formula & system & method & remark & result \\
\hline
4H-SiC (P63mc) with Tl on 2.78% of the C sites (1.3×10²¹ cm⁻³) & periodic array of neutral dopants, site beside 4 Si (hexagonal), at the undoped r2SCAN lattice, site symmetry 3m, no spin-orbit coupling & LAK on r2SCAN geometries & not checked against measurements; another form is close in energy, and other methods may prefer it & calculated mean energy of the second-lowest minority-spin impurity band in the gap above the valence band edge 1.89 eV; calculated minimum of the second-lowest minority-spin dopant-induced band in the gap relative to the valence band maximum 1.51 eV; calculated upper edge of the second-lowest minority-channel impurity band within the gap, above the valence-band edge 2.64 eV; fractional occupancy of the second-lowest impurity band in the band gap, minority spin 81 %; localization on Tl of the next-to-lowest minority-spin impurity band in the gap 33 %; projected weight on the thallium dopant's neighbours of the second-lowest minority-spin impurity band in the band gap 28 % \\
GaN (P63mc) with Ca on 6.25% of the Ga sites (2.7×10²¹ cm⁻³) & periodic array of neutral dopants, at the undoped r2SCAN lattice, no spin-orbit coupling & HSE06 on r2SCAN geometries & not checked against measurements; the valence band edge is ill-defined & calculated mean energy of the second-lowest minority-spin impurity band in the gap above the valence band edge 0.90 eV; calculated minimum of the second-lowest minority-spin dopant-induced band in the gap relative to the valence band maximum 0.82 eV; calculated upper edge of the second-lowest minority-channel impurity band within the gap, above the valence-band edge 0.93 eV; fractional occupancy of the second-lowest impurity band in the band gap, minority spin 8 %; localization on Ca of the next-to-lowest minority-spin impurity band in the gap 12 %; projected weight on the calcium dopant's neighbours of the second-lowest minority-spin impurity band in the band gap 72 % \\
3C-SiC:Mg (F-43m, [Mg] = 1.5×10²¹ cm⁻³, 3.12% of Si sites) & neutral dopants in a periodic supercell, undoped r2SCAN lattice parameters, without SOC & HSE06 on r2SCAN geometries & not checked against measurements; the valence band edge is ill-defined & calculated mean energy of the second-lowest minority-spin impurity band in the gap above the valence band edge 0.93 eV; calculated minimum of the second-lowest minority-spin dopant-induced band in the gap relative to the valence band maximum 0.83 eV; calculated upper edge of the second-lowest minority-channel impurity band within the gap, above the valence-band edge 0.98 eV; fractional occupancy of the second-lowest impurity band in the band gap, minority spin 0.0 %; localization on Mg of the next-to-lowest minority-spin impurity band in the gap 6 %; projected weight on the magnesium dopant's neighbours of the second-lowest minority-spin impurity band in the band gap 45 % \\